amorphous InGaZnO4 (a-InGaZnO4), O atom (of a hydroxyl; neighbours Ga at 1.95 Å (which has 4 O), In at 2.31 Å (5 O), In at 2.37 Å (5 O); H at 0.983 Å; 0.98 Å from the defect) at interstitial H (charge +1; as a hydroxyl; nearest metals Ga at 2.4 Å, Ga at 2.6 Å, In at 2.7 Å, In at 2.8 Å and In at 2.8 Å) | HSE06 ΔSCF on r²SCAN geometries (remark: a learned potential made the glass; without the cell's charged background, about 0.2 eV higher per unit of positive charge) | O 1s binding energy relative to the average for oxygen in the defect-free film: 1.97 eV